Calculated properties

When the (101) LaCuMgSe3 surface (space group P21/m, no. 11) (Se termination above Mg, from the bulk band edges) is calculated with HSE, the EA is 4.10 eV. When the (001) surface of TbMoO4F (space group P21/c) (ending in O over F (out of OF), O (out of OF) and Mo, from the bulk band edges) is calculated with r²SCAN (remark: 4f levels left out), the EA is 4.85 eV. When the (110) surface of BaVAs2O8 (space group P21/c) (ending in Ba over O, from the bulk band edges) is calculated with HSE, the EA is 2.68 eV. We ran r²SCAN on the (110) surface plane of CaNb2O(P4O13)(P2O7) (space group C2/m, no. 12) (2 O (out of 3 O) termination above O (out of 3 O) and 2 P, from the bulk band edges) and found that its EA is 6.77 eV. When the (001) CrThS3 surface (space group Pnma, no. 62) (S termination above 2 Cr, from the bulk band edges) is calculated with r²SCAN, the EA is 3.51 eV. We ran HSE on the (11-1) CaNbF7 surface (space group P21/m, no. 11) (F termination above 3 F, from the bulk band edges) and found that its EA is 4.35 eV. We ran HSE on the (1-10) Tm2(C2O4)3·6H2O surface (space group P-1, no. 2) (3 H termination above OH2 (out of O3H2), H, 2 O, 2 O (out of O3H2) and C, from the bulk band edges) (remark: 4f levels left out) and found that its EA is 1.89 eV. When the (001) SrTa2V2O11 surface (space group Cm, no. 8) (a half layer of SrO2 termination above V, from the bulk band edges) is calculated with r²SCAN, the EA is 2.90 eV. We ran HSE on the (11-1) surface of Cd2Ge2AsP3 (space group C2) (ending in As over CdGe, from the bulk band edges) and found that its EA is 4.13 eV. We ran r²SCAN on the (110) Cu2HgSiSeS3 surface (space group Cm, no. 8) (a half layer of Hg termination above S, from the bulk band edges) and found that its EA is 4.46 eV. When the (010) surface of Sr2YGaS5 (space group Cmc21) (ending in S over S, from the bulk band edges) is calculated with r²SCAN, the EA is 4.56 eV. We ran HSE on the (311) half-Heusler ErAuSn surface (space group F-43m, no. 216) (a half layer of Au termination above Er, from the bulk band edges) (remark: 4f levels left out) and found that its EA is 2.91 eV. We ran r²SCAN on the (001) cotunnite-type calcium dihydride surface (space group Pnma, no. 62) (H termination above Ca, from the bulk band edges) and found that its EA is 1.34 eV. When the (100) Ba2CoGe2O7 surface (space group P-421m, no. 113) (O termination above Ba, from the bulk band edges) is calculated with r2SCAN+U, the EA is 2.72 eV. We ran HSE on the (100) surface plane of barium iron tantalate (Ba2FeTaO6) (space group Fm-3m, no. 225) (Ba2O2 termination above FeTaO4, from the bulk band edges) and found that its EA is 0.76 eV. When the (100) surface of MgZn3O4 (space group Pmn21) (ending in MgZnO2 over Zn2O2, from the bulk band edges) is calculated with HSE, the EA is 3.41 eV.